Computed values

Calculations on cubic Al1 Fe1 Hf1 Pt1 [F4̄3m] with r2SCAN yield an E_f of -0.72 eV per atom.
Calculations on rhombohedral Ac1 B2 O6 Rh1 [R3̄] with r2SCAN shifted to the HSE06 gap yield an ordinary refractive index at 589 nm of 2.05 and a RI at 589 nm (along c) of 1.89.
With r2SCAN, we obtain for monoclinic In13 Pd6 Yb2 [C2/m] an orbital-resolved DOS at EF for Yb 5d (eV⁻¹ per Yb atom) of 0.32, an orbital-resolved DOS at EF for Yb 4f (eV⁻¹ per Yb atom) of 0.98, an orbital-resolved DOS at EF for Pd 4d (eV⁻¹ per Pd atom) of 0.14, an orbital-resolved DOS at EF for In 5s (eV⁻¹ per In atom) of 0.047 and an orbital-resolved DOS at EF for In 5p (eV⁻¹ per In atom) of 0.22.
Calculations on Ru-99 Mossbauer data on monoclinic Sr₂CmRuO₆ [P2₁/c] with r2SCAN yield a Ru Mössbauer isomer shift with respect to ruthenium metal of 0.01 mm/s, a Ru quadrupole coupling constant of 0.05 mm/s, an electric field gradient (EFG) Vzz at ruthenium nuclei of 0.65 ×10²¹ V/m² and an asymmetry parameter of the electric field gradient at Ru of 0.42.
With r2SCAN, we obtain for monoclinic In1 Na2 O4 Y1 [P2/m] a m*h,b of 2.9 m_e, a hole eff. mass (5° from a) of 4.2 m_e and a mh* (5° from c*) of 7.3 m_e.
With r2SCAN, we obtain for hexagonal Ba1 Ir1 O3 [P6₃/mmc] an electric field gradient (EFG) Vzz at barium nuclei of 10.4 ×10²¹ V/m², an asymmetry parameter of the electric field gradient at Ba of 0.00, a Ba quadrupolar coupling magnitude of 59.3 MHz, a highest-frequency Ba NQR line of 29.6 MHz, an electric field gradient (EFG) Vzz at oxygen nuclei of -10.5 ×10²¹ V/m² and an asymmetry parameter of the electric field gradient at O of 0.07.
Calculations on cubic Ba2 Hf1 O6 Tc1 [Fm3̄m] with r2SCAN shifted to the HSE06 gap yield a coefficient of direct absorption for 589 nm light of 0.00 per μm and a maximum theoretical PV efficiency for a 0.5-micrometer-thick absorber (direct absorption only) of 1.9 %.
Calculations on triclinic Br3 Rb1 Ti1 [P1̄] with r2SCAN+U+rVV10 shifted to the HSE06 gap yield a refractive index n (λ → ∞) of 1.84, a clamped-ion dielectric permittivity ε(∞) of 3.40, a real refractive index (589 nm) of 1.89, a static electronic birefringence of 0.062, a double refraction for 589 nm light of 0.078 and a threshold energy for direct absorption of 1 per micrometer of 3.67 eV.